With r²SCAN+rVV10, we obtain for the Mn_6 cluster on a 1T-PtSe2 monolayer (minimum-energy configuration found, non-reacted with the surface) (remark: this method missed its lab check; rests on an intact structure that is metastable against reacting with the surface) a cohesive energy per atom of the adsorbed cluster, including its bonding to the surface, vs. free atoms (positive = bound) of 2.19 eV, a binding energy relative to separate adsorbed clusters of 4 and 2 atoms (positive if bound) of 0.68 eV and a binding energy relative to separate adsorbed clusters of 3 and 3 atoms (positive if bound) of 2.70 eV. With DFT (PBEsol), we obtain for a 4-atom Mn cluster on the bare InP(110) surface (minimum-energy configuration found, non-reacted with the surface) (remark: the same calculation in r2SCAN+rVV10 missed its lab check; an atom lies within the surface; rests on an intact structure that is metastable against reacting with the surface; its magnetic state differs between methods) a cohesive energy per atom of the adsorbed cluster, including its bonding to the surface, vs. free atoms (positive = bound) of 3.63 eV. Calculations on Re6 cluster on defective freestanding 1L-MoS2, with 1 of every 16 top-face S atoms missing (minimum-energy configuration found, non-reacted with the surface) with HSE06+D3(BJ)//r²SCAN+rVV10 (remark: the same calculation in r2SCAN+rVV10 missed its lab check) yield a cohesive energy per atom of the adsorbed cluster, including its bonding to the surface, vs. free atoms (positive = bound) of 5.00 eV. With rev-vdW-DF2, we obtain for Nb_5 on clean β-Si3N4(0001) (minimum-energy configuration found, non-reacted with the surface) (remark: the same calculation in r2SCAN+rVV10 missed its lab check; an atom lies within the surface; the program warned about an electronic state; a cluster reacted with the surface in this method; the surface is metastable, as it has a lower form; the flat form isn't level) a cohesive energy per atom of the adsorbed cluster, including its bonding to the surface, vs. free atoms (positive = bound) of 7.08 eV. With DFT (PBEsol), we obtain for a 5-atom Sn cluster on the bare ZrN(100) surface (minimum-energy configuration found, non-reacted with the surface) (remark: the same calculation in r2SCAN+rVV10 missed its lab check; the program warned about an electronic state) a cohesive energy per atom of the adsorbed cluster, including its bonding to the surface, vs. free atoms (positive = bound) of 3.67 eV. With rev-vdW-DF2, we obtain for the Sn_5 cluster on a 1T-HfS2 monolayer (minimum-energy configuration found, non-reacted with the surface) (remark: the same calculation in r2SCAN+rVV10 missed its lab check; the program warned about an electronic state) a cohesive energy per atom of the adsorbed cluster, including its bonding to the surface, vs. free atoms (positive = bound) of 2.68 eV. Calculations on Nb_4/α-cristobalite SiO2(101) with 4.9 single Si–OH groups per nm² (minimum-energy configuration found, non-reacted with the surface) with rev-vdW-DF2 (remark: the same calculation in r2SCAN+rVV10 missed its lab check; may include a change of the surface itself; rests on an intact structure that is metastable against reacting with the surface; a lower structure may have been missed; the program warned about an electronic state) yield a cohesive energy per atom of the adsorbed cluster, including its bonding to the surface, vs. free atoms (positive = bound) of 4.22 eV. With HSE06+D3(BJ)//r²SCAN+rVV10, we obtain for a 6-atom magnesium nucleus on the clean monoclinic HfO2(-111) surface (minimum-energy configuration found, non-reacted with the surface) (remark: the same calculation in r2SCAN+rVV10 missed its lab check; a larger cell may hold a lower, longer shape) a cohesive energy per atom of the adsorbed cluster, including its bonding to the surface, vs. free atoms (positive = bound) of 1.27 eV and a binding energy relative to separate adsorbed clusters of 4 and 2 atoms (positive if bound) of 0.80 eV. Calculations on a 2-atom Nb cluster on the bare GaN(10-10) surface (minimum-energy configuration found, non-reacted with the surface) with HSE06+D3(BJ)//r²SCAN+rVV10 (remark: the same calculation in r2SCAN+rVV10 missed its lab check; rests on an intact structure that is metastable against reacting with the surface) yield a cohesive energy per atom of the adsorbed cluster, including its bonding to the surface, vs. free atoms (positive = bound) of 4.76 eV.